Task: estimate the PBEsol result for BaZnSn [C2/m].
Answer: mean distance from the Sn site to its 4 nearest neighbours 2.927 Å

Q: What does HSE06 give for BaBeSnO$_4$ [Cm]?
A: The mean distance from the Sn site to its 4 nearest neighbours is 1.940 Å.

Task: estimate the r2SCAN result for SnZn$_4$Te$_2$Se$_3$ [Cm].
Answer: mean distance from the Sn site to its 4 nearest neighbours 2.917 Å

Task: estimate the r2SCAN result for SnGe [C2/m].
Answer: mean distance from the Sn site to its 4 nearest neighbours 2.722 Å

Task: estimate the r2SCAN result for SiSn [Cm].
Answer: mean distance from the Sn site to its 4 nearest neighbours 2.695 Å

Q: What does r2SCAN give for NaLiZnSnSe$_4$ [Pc]?
A: The mean distance from the Sn site to its 4 nearest neighbours is 2.546 Å.